* bare copper(111), reaction Ru(PhEt)(Et-chd) → Ru(PhEt)* + Et-chd* (Ru(PhEt)(Et-chd) = (1-ethyl-1,4-cyclohexadiene)(ethylbenzene)ruthenium) at a full inhibitor layer of acetic acid (bound by AcOH → C2H3O2* + ½ H2; 6.7 per nm²), 10 Pa gas pressure, 1.48 nm² cell: transition-state theory on r²SCAN+rVV10 (remark: not checked against measurements; a surface atom is drawn up, over an unknown barrier; from a constrained structure, not a true saddle; with estimated vibrations) log10 A (s⁻¹), reaction from the adsorbed state, 250 °C 15.9, log k (base 10, k in s⁻¹) for the surface reaction from the adsorbed state at 250 °C -13.5
* bare tungsten(110), reaction Hf(NMe2)4 → C8H23HfN4* + H* (by C-H scission; Hf(NMe2)4 = tetrakis(dimethylamido)hafnium) at a full inhibitor layer of octylphosphonic acid (bound by OctPO3H2 → PC8H18O3* + ½ H2; 5.4 per nm²), less one molecule per cell,, 10 Pa gas pressure, 1.48 nm² cell: transition-state theory on r²SCAN+rVV10 (remark: not checked against measurements; from a constrained structure, not a true saddle; the inhibitors move aside, over an unknown barrier; the reference layer relaxed to a lower form; with estimated vibrations) log10 A (s⁻¹), reaction from the adsorbed state, 250 °C 8.5, log k (base 10, k in s⁻¹) for the surface reaction from the adsorbed state at 250 °C -51.6
* bare ruthenium(0001), reaction Hf(NMe2)4 → Hf(NMe2)3* + NMe2* (Hf(NMe2)4 = tetrakis(dimethylamido)hafnium) at a full inhibitor layer of 1,2-ethanedithiol (bound by ethanedithiol → C2H5S2* + ½ H2; 3.2 per nm²), less one molecule per cell,, 10 Pa gas pressure, 1.57 nm² cell: transition-state theory on r²SCAN+rVV10 (remark: not checked against measurements; an unconfirmed saddle; the inhibitors move aside, over an unknown barrier; with estimated vibrations) log10 A (s⁻¹), reaction from the adsorbed state, 250 °C 8.6, log k (base 10, k in s⁻¹) for the surface reaction from the adsorbed state at 250 °C 0.0
* aminated monoclinic HfO$_{2}$(001) with 3.8 × 10¹⁴ cm⁻² bridging NH$_{2}$ and 3.8 × 10¹⁴ cm⁻² bridging OH, reaction N-H* + HfCl4 → N-HfCl3* + HCl at a full inhibitor layer of butanethiol (bound by BuSH + NH2* → C4H9S* + NH3; 3.8 per nm²), less one molecule per cell,, 10 Pa gas pressure, 1.06 nm² cell: transition-state theory on r²SCAN+rVV10 (remark: not checked against measurements; an unconfirmed saddle; the slab has a lower form; with estimated vibrations) log10 A (s⁻¹), reaction from the adsorbed state, 250 °C 13.1, log k (base 10, k in s⁻¹) for the surface reaction from the adsorbed state at 250 °C -8.4
* amorphous SiO2 with 4.1 OH per nm², reaction O-[C3H9Si]* + LaCp3 → O-La(C5H5)2* + [C3H9Si]C5H5 (LaCp3 = tris(cyclopentadienyl)lanthanum) at a full inhibitor layer of (dimethylamino)trimethylsilane (bound by SiMe3(NMe2) + H* → SiC3H9* + C2H7N; 2.8 per nm²), 1.45 nm² cell, gas at 10 Pa: transition-state theory on r²SCAN+rVV10 (remark: not checked against measurements; a higher saddle may lie on the way; from a constrained structure, not a true saddle; one patch of a glass that a learned potential made; the slab has a lower form; the true top may be higher; with estimated vibrations) log10 A (s⁻¹), reaction from the adsorbed state, 250 °C 12.1, log k (base 10, k in s⁻¹) for the surface reaction from the adsorbed state at 250 °C -11.3, log k$_{b}$ (base 10, backward reaction, s⁻¹) at 250 °C 4.3, log10 of the reactive sticking probability at 250 °C -21.6
* TiN(111) capped by 1 ML O in the next-layer N positions, with one in three O bearing H, reaction Ru(C6H6)(chd) → Ru(C6H6)* + chd (Ru(C6H6)(chd) = (benzene)(1,3-cyclohexadiene)ruthenium), 10 Pa gas pressure, 0.93 nm² cell: transition-state theory on r²SCAN+rVV10 (remark: this method missed its lab check on sticking probabilities; crowded by its periodic images; its electronic state is in doubt; with estimated vibrations) log10 A (s⁻¹), reaction from the adsorbed state, 250 °C 13.3, log k (base 10, k in s⁻¹) for the surface reaction from the adsorbed state at 250 °C -12.6